Calculated properties

Hf₂CuZn₆ (space group P-3m1), neutral zinc monovacancy (V_Zn), 27-site supercell | r2SCAN+SOC | density of states within about 0.4 eV of the Fermi level 0.604 states/eV per atom
α-Ta₅Si₃ | r2SCAN+rVV10 | density of states within about 0.4 eV of the Fermi level 0.336 states/eV per atom
Zr3CrSe6 (space group R-3) | DFT (r2SCAN) | density of states within about 0.4 eV of the Fermi level 0.435 states/eV per atom | spin polarisation near the Fermi level 7.23 % | largest spin moment on one atom 3.737 μB
Al₄B₄N₇P (space group Pm) | hybrid DFT (HSE06) | density of states within about 0.4 eV of the Fermi level 0.075 states/eV per atom
A15 Ta₃Sn, tin-site cobalt (Co_Sn), Co doping level: 25% | DFT (PBEsol) | density of states within about 0.4 eV of the Fermi level 1.160 states/eV per atom
WMo7 (space group R-3m) | DFT (PBEsol) | density of states within about 0.4 eV of the Fermi level 0.658 states/eV per atom
2H-TaS₂, tantalum-site magnesium (Mg_Ta), substituted fraction x = 1/8 | rVV10 | density of states within about 0.4 eV of the Fermi level 0.571 states/eV per atom
MgSc₃N (space group P1), neutral scandium monovacancy (V_Sc) (site 2 of 6), 30-site supercell | WC | density of states within about 0.4 eV of the Fermi level 1.034 states/eV per atom